1. NiFe(100) in P4/nmm, tetragonal, 6.1 Å slab: vdW-DF-cx WF 4.09 eV
2. BaMg4Pd in Pmma, neutral Pd vacancy, 24-atom cell, from the pure elements: r2SCAN+SOC (remark: doubtful: it includes the strain energy of another functional's geometry) formation energy 2.12 eV
3. SrCu2AsSb(100) in P4/nmm, tetragonal, 6.6 Å slab: hybrid DFT (HSE06) calculated energy band gap 0.00 eV
4. cubic perovskite BaMoO3 in Pm-3m, cubic: DFT (PBEsol) N(E) within ~0.4 eV of E_F 0.388 states/eV per atom
5. Pt4Si in P4/nmm, tetragonal, neutral v(Pt) defect (12-fold site), periodic cell with 40 atoms: DFT (r2SCAN) N(E) within ~0.4 eV of E_F 0.613 states/eV per atom
6. high-pressure clinoenstatite (MgSiO3) in C2/c, Sb substituting for Si, 1 in 12: PBE0 calculated energy of the lowest unoccupied state relative to the highest occupied state 2.606 eV, M_tot per cell 1 μ_B, highest spin magnetic moment among all atomic sites 0.358 μ_B
7. Ba6TiO8 in Fm-3m: DFT (r2SCAN) V/N 20.1 Å³ per atom
8. Zr3Ag3S8 in R-3m, rhombohedral: OFR2 N(E) within ~0.4 eV of E_F 0.288 states/eV per atom
9. rock-salt aluminum nitride, Cl(N) defect, 12.5% Cl substitution: MS2 (remark: doubtful) M_tot per cell 0.336 μ_B, highest spin magnetic moment among all atomic sites 0.021 μ_B
10. HfRhGe in P31m, trigonal: DFT (r2SCAN) a 6.570 angstrom, unit-cell parameter c 3.924 angstrom
11. SrMg2Ti2O7 in Imm2, orthorhombic, neutral v(Ti) defect, periodic cell with 24 atoms: DFT (r2SCAN) M_tot per cell 4 μ_B, highest spin magnetic moment among all atomic sites 0.707 μ_B
12. ScHfPd4Si2 in Amm2, orthorhombic, In(Si) defect (next to 6 Pd and 3 Sc), 1 in every 8 substituted: SOGGA substitution energy 1.49 eV
13. PdPt3Ge2 in Pmc21, orthorhombic: optB88-vdW N(E) within ~0.4 eV of E_F 0.208 states/eV per atom
14. ordered Ta0.5Nb0.5W2 in P-3m1, trigonal, Pb(Ta) defect, 1 in every 6 substituted: r2SCAN+SOC N(E) within ~0.4 eV of E_F 0.464 states/eV per atom
15. La3Al2I2 in P-1, triclinic, neutral v(Al) defect (9-fold site), 28-atom cell, chemical potentials of the pure elements: DFT (r2SCAN) formation energy 2.66 eV
16. CaMgCu2P2 in P-3m1, trigonal, neutral Ca(i) defect, periodic cell with 24 atoms: BEEF-vdW N(E) within ~0.4 eV of E_F 0.250 states/eV per atom
17. SrReO3 in C2/m: hybrid DFT (HSE06) a 12.71 angstrom, unit cell dimension b 5.765 angstrom, unit-cell parameter c 4.295 angstrom
18. Bi2Sb2STe5 in Cm, neutral S-on-Sb antisite (site 2 of 2), 30-atom cell: PBEsol+D3 (remark: doubtful: the moment doesn't fit the electron count, so bands are partly filled on this k-mesh) M_tot per cell 0.603 μ_B, highest spin magnetic moment among all atomic sites 0.121 μ_B
19. MnRhNiAl in F-43m, (110) surface, 8.3 Å film: DFT (PBEsol) calculated energy band gap 0.00 eV
20. Hf2TaMoSi2 in Pmc21, orthorhombic, neutral v(Ta) defect, 24-atom cell, chemical potentials of the pure elements: MS-B86bl (remark: doubtful: it includes the strain energy of another functional's geometry) formation energy 3.43 eV
21. W2MoS4Te2 in Cm, monoclinic, freestanding sheet, 2 ML: r2SCAN+D3(BJ) m_h* (harmonic average over directions) 1.806 m_e
22. Pd2NiAu(11-20) in R-3m, rhombohedral, 8.3 Å slab: HSE12s calculated energy band gap 0.00 eV
23. LiH2N in C2/c, monoclinic: DFT-LDA effective mass of electrons 0.53 m_e
24. Ruddlesden-Popper Sr3Fe2O6 in I4/mmm, (101) surface, 7.5 Å film: DFT (r2SCAN) (remark: not the ground state) EA 3.04 eV